Calculated properties

## NiPdAuZn3 (I4/mmm)
HSE06 results
calculated bandgap energy: 0.0 eV

## C4H11NO2S (Pmn2_1), +2.25% shear, axes [100] and [001]
GW (G0W0 from HSE06) results
calculated minimum direct band gap: 9.854 eV

## Ac2SH4 (R-3m)
HSE06 results
mean atomic volume: 16 Å³/atom

## ordered Ga0.2Al0.8As0.4Sb0.6 (I-4m2)
PBEsol+D3(BJ) results
remark: doubtful: it includes the strain energy of another functional's geometry
E_f: -0.1 eV/atom

## Ge4SeTe3 (Cm)
PET-MAD-S 1.6 (machine-learned potential) results
remark: without LO-TO splitting
highest optical phonon frequency at Γ: 186 cm^-1

## Cs2NaLi2Br5 (P1), -3% uniaxial strain along [100]
PBEsol results
calculated minimum direct band gap: 4.206 eV

## Zr2Rh4NiPd (Cmmm)
PET-OMat-S (machine-learned potential) results
mean atomic volume: 15 Å³/atom

## Cr1 Cu2 I6 (R3)
HSE06 results
calculated bandgap energy: 0.0 eV

## B2 Co1 Fe2 (P4/mbm)
HSE06 results
total magnetic moment per atom: 1.3 Bohr magnetons per atom

## Ag2AuCu5 (Immm)
PBEsol results
E_f: 0.0 eV/atom

## Ag2 Cu1 In2 Ni1 (P3m1)
OFR2 results
remark: doubtful: it includes the strain energy of another functional's geometry
E_f: 0.0 eV/atom

## Pt3AuZn4 (P4/mmm), +0.5% uniaxial strain along [100]
r2SCAN results
electronic density of states near the Fermi level (within about 0.2 eV): 0.227 states/eV per atom
E(ε) − E(0): 0.136 meV atom⁻¹
uniaxial tensile stress (negative in compression): 0.732 GPa